Simulation summary

GaN (hexagonal, P63mc) with 2.78% Si occupancy on the N site (1.2×10²¹ cm⁻³), neutral dopants arranged periodically, fixed undoped r2SCAN cell, without spin-orbit interaction
functional: LAK on r²SCAN geometries
remark: not checked against measurements; one dopant per cell can't show mixed charge states
number of free carriers per dopant in the host's bands: 0.00

4H-SiC (P63mc) with Bi on 1.56% of the Si sites (7.6×10²⁰ cm⁻³), periodic array of neutral dopants, site beside 4 C (quasi-cubic), at the undoped r2SCAN lattice, site symmetry 3m, no spin-orbit coupling
functional: TASK on r²SCAN geometries
remark: not checked against measurements; another form is close in energy, and other methods may prefer it; one dopant per cell can't show mixed charge states
number of free carriers per dopant in the host's bands: 0.00

ZnO (P63mc) with Be on 6.25% of the Zn sites (2.6×10²¹ cm⁻³), periodic array of neutral dopants, at the undoped r2SCAN lattice, no spin-orbit coupling
functional: HSE06 on r²SCAN geometries
remark: not checked against measurements
number of free carriers per dopant in the host's bands: 0.00
calculated band gap of the undoped host: 2.514 eV
calculated gap between the doped cell's filled and empty bands (at the sampled k-points): 2.603 eV

heavily nitrogen-doped silicon (Fd-3m, 3.12% of sites substituted, 1.5×10²¹ cm⁻³), ordered neutral dopants, r2SCAN lattice parameters of the pristine host, site symmetry 3m, spin-orbit coupling neglected
functional: r²SCAN
remark: not checked against measurements; another form is close in energy, and other methods may prefer it; one dopant per cell can't show mixed charge states
number of free carriers per dopant in the host's bands: 0.00

La-doped InGaZnO₄ (R3m, 25% of In sites substituted, 3.1×10²¹ cm⁻³), periodically doped crystal, Ga and Zn segregated by layer, neutral dopants, cell held at the pristine r2SCAN size and shape, no spin-orbit interaction
functional: TASK on r²SCAN geometries
remark: not checked against measurements
number of free carriers per dopant in the host's bands: 0.00

InAs (F-43m) with Y on 6.25% of the In sites (1.1×10²¹ cm⁻³), periodic array of neutral dopants, at the undoped r2SCAN+rVV10 lattice, no spin-orbit coupling
functional: r²SCAN
remark: not checked against measurements
number of free carriers per dopant in the host's bands: 0.00

In2O3 (Ia-3) with Tl on 6.25% of the In sites (1.9×10²¹ cm⁻³), periodic array of neutral dopants, site beside 6 O, at the undoped r2SCAN lattice, site symmetry 2, no spin-orbit coupling
functional: r²SCAN
remark: not checked against measurements; another form is close in energy, and other methods may prefer it
number of free carriers per dopant in the host's bands: 0.00

monoclinic β-Ga₂O₃ (C2/m) with 4.17% of the Ga atoms replaced by Sb (1.6×10²¹ cm⁻³), ordered neutral dopants, site CN = 6 (O neighbors), undoped-host lattice (r2SCAN), site sym. m, w/o SOC
functional: r²SCAN
remark: not checked against measurements; another form is close in energy, and other methods may prefer it; one dopant per cell can't show mixed charge states
number of free carriers per dopant in the host's bands: 0.00

heavily lead-doped silicon (Fd-3m, 3.12% of sites substituted, 1.5×10²¹ cm⁻³), neutral dopants arranged periodically, fixed undoped r2SCAN cell, without spin-orbit interaction
functional: TASK on r²SCAN geometries
remark: not checked against measurements
number of free carriers per dopant in the host's bands: 0.00

SnO2 (P42/mnm) with Hf on 2.08% of the Sn sites (5.7×10²⁰ cm⁻³), periodic array of neutral dopants, at the undoped r2SCAN lattice, no spin-orbit coupling
functional: LAK on r²SCAN geometries
remark: not checked against measurements
number of free carriers per dopant in the host's bands: 0.00

cubic SiC (3C, F-43m) with 3.7% of the carbon atoms replaced by aluminum (1.8×10²¹ cm⁻³), neutral dopants arranged periodically, fixed undoped r2SCAN cell, without spin-orbit interaction
functional: LAK on r²SCAN geometries
remark: not checked against measurements; one dopant per cell can't show mixed charge states
number of free carriers per dopant in the host's bands: 0.00

Y-doped InGaZnO₄ (R3m, 25% of Ga sites substituted, 3.1×10²¹ cm⁻³), periodically doped crystal, Ga and Zn segregated by layer, neutral dopants, cell held at the pristine r2SCAN size and shape, no spin-orbit interaction
functional: TASK on r²SCAN geometries
remark: not checked against measurements
number of free carriers per dopant in the host's bands: 0.00

Si (Fd-3m) with Sn on 3.12% of the Si sites (1.5×10²¹ cm⁻³), periodic array of neutral dopants, at the undoped r2SCAN lattice, no spin-orbit coupling
functional: TASK on r²SCAN geometries
remark: not checked against measurements
number of free carriers per dopant in the host's bands: 0.00

β-Ga2O3 (C2/m) with Y on 4.17% of the Ga sites (1.6×10²¹ cm⁻³), periodic array of neutral dopants, site beside 6 O, at the undoped r2SCAN lattice, site symmetry m, no spin-orbit coupling
functional: TASK on r²SCAN geometries
remark: not checked against measurements
number of free carriers per dopant in the host's bands: 0.00

heavily lead-doped germanium (Fd-3m, 3.12% of sites substituted, 1.4×10²¹ cm⁻³), periodically doped with neutral impurities, r2SCAN cell parameters from before doping, excluding SOC, CB edge read at the L point
functional: TASK on r²SCAN geometries
remark: not checked against measurements
number of free carriers per dopant in the host's bands: 0.00

Si3Ge (P-4m2) with Sn on 4.17% of the Si sites (1.5×10²¹ cm⁻³), ordered alloy, periodic array of neutral dopants, site beside 2 Si and 2 Ge, at the undoped r2SCAN lattice, site symmetry mm2, no spin-orbit coupling
functional: HSE06 on r²SCAN geometries
remark: not checked against measurements; another form is close in energy, and other methods may prefer it
number of free carriers per dopant in the host's bands: 0.00
calculated gap between the doped cell's filled and empty bands (at the sampled k-points): 0.821 eV

SnO2 (P42/mnm) with Zr on 3.12% of the Sn sites (8.6×10²⁰ cm⁻³), periodic array of neutral dopants, at the undoped r2SCAN lattice, no spin-orbit coupling
functional: HSE06 on r²SCAN geometries
remark: not checked against measurements
number of free carriers per dopant in the host's bands: 0.00
calculated band gap of the undoped host: 2.827 eV
calculated gap between the doped cell's filled and empty bands (at the sampled k-points): 2.963 eV

C-doped Si (Fd-3m, 3.9×10²⁰ cm⁻³, 0.781 at.% substitutional C), neutral dopants arranged periodically, fixed undoped r2SCAN cell, without spin-orbit interaction
functional: TASK on r²SCAN geometries
remark: not checked against measurements
number of free carriers per dopant in the host's bands: 0.00

Ge (Fd-3m) with Pb on 1.56% of the Ge sites (6.8×10²⁰ cm⁻³), periodic array of neutral dopants, at the undoped r2SCAN lattice, no spin-orbit coupling, conduction band edge taken at L
functional: HSE06 on r²SCAN geometries
remark: not checked against measurements
number of free carriers per dopant in the host's bands: 0.00

Ge-substituted 4H-SiC (P63mc, dopant concentration 7.6×10²⁰ cm⁻³, 1.56% of Si positions), neutral impurity under periodic boundary conditions, hexagonal-layer site surrounded by 4 C, site-symmetry group 3m, cell held at the undoped r2SCAN lattice, without spin-orbit coupling
functional: TASK on r²SCAN geometries
remark: not checked against measurements; another form is close in energy, and other methods may prefer it
number of free carriers per dopant in the host's bands: 0.00

Sn-doped Si (Fd-3m, 9.2×10²⁰ cm⁻³, 1.85 at.% substitutional Sn), neutral dopants arranged periodically, fixed undoped r2SCAN cell, without spin-orbit interaction
functional: HSE06 on r²SCAN geometries
remark: not checked against measurements
number of free carriers per dopant in the host's bands: 0.00
calculated band gap of the undoped host: 1.149 eV
calculated gap between the doped cell's filled and empty bands (at the sampled k-points): 1.085 eV

Sn-substituted 4H-SiC (P63mc, dopant concentration 7.6×10²⁰ cm⁻³, 1.56% of C positions), neutral impurity under periodic boundary conditions, hexagonal-layer site surrounded by 4 Si, site-symmetry group 3m, cell held at the undoped r2SCAN lattice, without spin-orbit coupling
functional: TASK on r²SCAN geometries
remark: not checked against measurements; another form is close in energy, and other methods may prefer it
number of free carriers per dopant in the host's bands: 0.00

ZnO (P63mc) with Sn on 2.78% of the Zn sites (1.2×10²¹ cm⁻³), periodic array of neutral dopants, at the undoped r2SCAN lattice, no spin-orbit coupling
functional: HSE06 on r²SCAN geometries
remark: not checked against measurements; one dopant per cell can't show mixed charge states
number of free carriers per dopant in the host's bands: 0.00

4H-SiC (P63mc) with N on 6.25% of the Si sites (3.0×10²¹ cm⁻³), periodic array of neutral dopants, site beside 4 C (quasi-cubic), at the undoped r2SCAN lattice, site symmetry m, no spin-orbit coupling
functional: r²SCAN
remark: not checked against measurements; another form is close in energy, and other methods may prefer it; one dopant per cell can't show mixed charge states
number of free carriers per dopant in the host's bands: 0.00